Simulation summary

We ran PET-OMat-S (machine-learned potential) on CoAl6 [Immm, No. 71] and found that its compression modulus is 95 GPa.